First-principles data

a bilayer of H-MoSeTe (Se-Mo-Te from the bottom) sliding from AbA BaB to AbA CbC stacking, sites lettered from the bottom, anions in capitals
functional: r2SCAN+rVV10
remark: not checked against measurements
sliding energy barrier from AbA CbC stacking: 3.83 meV per unit cell
maximum interlayer shear stress τ_max (from AbA BaB stacking): 593 MPa

a bilayer of BiTeCl (Te-Bi-Cl from the bottom) sliding from AbC AbC to AbC BcA stacking, sites lettered from the bottom, anions in capitals
functional: r2SCAN+rVV10
remark: not checked against measurements
sliding activation energy out of AbC BcA stacking: 20.24 meV per unit cell
maximum lateral shear stress between the layers, starting from AbC AbC stacking: 279 MPa